monoclinic Y2CrO6(20-1) (C2/c), terminated by 2 O over O, from the bulk band edges | DFT-HSE06 | ionization potential: 7.8 eV